Computed values

Within AM05, cubic Zn₃V (Pm3̄m) is found to have an average DOS within approximately ±0.2 eV of the Fermi level of 0.448 states/eV per atom and a mean Fermi velocity ⟨vF⟩ of 3.859 10⁵ m/s. Within r2SCAN+D3(BJ), orthorhombic InSb(010) (Pmmn) (thickness t = 6.1 Å) is found to have an average DOS within approximately ±0.2 eV of the Fermi level of 0.632 states/eV per atom. Within PBE, a (110) slab of BP (about 10 Å thick, with antimony in place of the outermost phosphorus) is found to have an average DOS within approximately ±0.2 eV of the Fermi level of 0.181 states/eV per atom. hexagonal RuMo(112̄0) (P6̄m2) (thickness t = 6.8 Å) was studied in PBE, where its average DOS within approximately ±0.2 eV of the Fermi level equals 1.197 states/eV per atom. An isolated sheet of monoclinic PbGeSi₆C₆Sn₂ (Pm) (N = 2 layers) was studied in PBEsol, where its average DOS within approximately ±0.2 eV of the Fermi level equals 0.178 states/eV per atom. Within r2SCAN, a (101) slab of CuO (about 8 Å thick, with sulfur in place of the outermost oxygen) is found to have an average DOS within approximately ±0.2 eV of the Fermi level of 0.300 states/eV per atom, a DOS spin polarization near EF of -2.53 % and a max. atomic spin moment ms of 0.534 Bohr magnetons. monoclinic Sn₄Ge₃(001) (C2/m) (thickness t = 18.4 Å) was studied in PBE, where its average DOS within approximately ±0.2 eV of the Fermi level equals 0.471 states/eV per atom. B1 HfN(001) (thickness t = 6.8 Å) was studied in PBE, where its average DOS within approximately ±0.2 eV of the Fermi level equals 0.320 states/eV per atom. Within PBEsol, hexagonal AuPt(112̄0) (P6̄m2) (thickness t = 9.7 Å) (remark: doubtful) is found to have an average DOS within approximately ±0.2 eV of the Fermi level of 0.669 states/eV per atom. Within LDA, a (0001) slab of AuMg₃ (about 8 Å thick, with mercury in place of the outermost magnesium) is found to have an average DOS within approximately ±0.2 eV of the Fermi level of 0.395 states/eV per atom. Within r2SCAN+rVV10, an isolated sheet of rhombohedral ReSTe (R3m) (1-layer slab) is found to have an average DOS within approximately ±0.2 eV of the Fermi level of 0.864 states/eV per atom. A (110) slab of Ca (about 10 Å thick, with strontium in place of the outermost calcium) was studied in PBEsol, where its average DOS within approximately ±0.2 eV of the Fermi level equals 1.440 states/eV per atom. A (001) slab of Ta₂HfSi₆ (approximately 13 Å in thickness, {0001}-oriented in the parent hexagonal frame, platinum in place of the outermost silicon) was studied in PBE, where its average DOS within approximately ±0.2 eV of the Fermi level equals 0.573 states/eV per atom. Within PBEsol, orthorhombic AgCo₃ (Pmmn) is found to have an average DOS within approximately ±0.2 eV of the Fermi level of 1.078 states/eV per atom, a DOS spin polarization near EF of -73.21 % and a max. atomic spin moment ms of 1.817 Bohr magnetons. cubic GaAuLi₂(110) (F4̄3m) (thickness t = 6.5 Å) was studied in AM05, where its average DOS within approximately ±0.2 eV of the Fermi level equals 0.370 states/eV per atom. Within PBE, hexagonal TaHfN₂(112̄0) (P6̄m2) (thickness t = 4.6 Å) is found to have an average DOS within approximately ±0.2 eV of the Fermi level of 0.719 states/eV per atom. tetragonal AlCrMo (I4mm) was studied in PBE (remark: doubtful), where its average DOS within approximately ±0.2 eV of the Fermi level equals 0.905 states/eV per atom, its mean Fermi velocity ⟨vF⟩ equals 2.744 10⁵ m/s, its G_Hill equals 83.27 GPa, its Young's modulus (Voigt–Reuss–Hill average) equals 217.1 GPa, its C11 equals 307.0 GPa and its C12 equals 127.9 GPa. Within PBEsol, hexagonal CdAg₃(0001) (P6₃/mmc) (thickness t = 7.1 Å) is found to have an average DOS within approximately ±0.2 eV of the Fermi level of 0.326 states/eV per atom. Within PBEsol, tetragonal Mn₂As(100) (P4/nmm) (thickness t = 8.9 Å) is found to have an average DOS within approximately ±0.2 eV of the Fermi level of 0.777 states/eV per atom, a DOS spin polarization near EF of -20.41 % and a max. atomic spin moment ms of 2.942 Bohr magnetons. Within PBEsol, orthorhombic In₂PtSr(001) (Cmcm) (thickness t = 8.0 Å) (remark: doubtful) is found to have an average DOS within approximately ±0.2 eV of the Fermi level of 0.790 states/eV per atom. A (110) slab of WGeSi (about 9 Å thick, with tantalum in place of the outermost germanium) was studied in PBE (remark: doubtful: the k-mesh, or the interpolation on it, may be too coarse), where its average DOS within approximately ±0.2 eV of the Fermi level equals 0.616 states/eV per atom. The (10-10) surface of MgCo2 (P63/mmc) (4.1 Å film) was studied in PBEsol, where its average DOS within approximately ±0.2 eV of the Fermi level equals 1.555 states/eV per atom, its DOS spin polarization near EF equals -66.78 % and its max. atomic spin moment ms equals 1.645 Bohr magnetons. Within PW91, ThCr2Si2-type Fe₂BaAs₂ (remark: doubtful) is found to have an average DOS within approximately ±0.2 eV of the Fermi level of 0.667 states/eV per atom. Within rSCAN, an isolated sheet of trigonal NbS₂ (P3̄m1) (N = 4 layers) is found to have an average DOS within approximately ±0.2 eV of the Fermi level of 0.540 states/eV per atom.